DFT results

reaction 2 Cu(hfac)(vtms)(g) → Cu(s) + Cu(hfac)2(g) + 2 vtms(g), hfac: hexafluoroacetylacetonate, vtms: vinyltrimethylsilane, SiC5H12 | optB88-vdW//rev-vdW-DF2 (remark: this method missed its lab check, putting depositions too far uphill) | ΔE_elec of reaction 1.00 eV | reaction free energy at 200 °C with each gas at 1 bar 0.11 eV | reaction free energy at 300 °C with each gas at 1 bar -0.07 eV | reaction free energy at 400 °C with each gas at 1 bar -0.23 eV
reaction 1/2 [NiCl2]2(g) + chd(g) → Ni(s) + C6H6(g) + 2 HCl(g), chd: 1,3-cyclohexadiene | RPBE//rev-vdW-DF2 (remark: this method missed its lab check, putting depositions too far uphill) | ΔE_elec of reaction -0.89 eV | reaction free energy at 200 °C with each gas at 1 bar -1.80 eV | reaction free energy at 300 °C with each gas at 1 bar -1.95 eV | reaction free energy at 400 °C with each gas at 1 bar -2.10 eV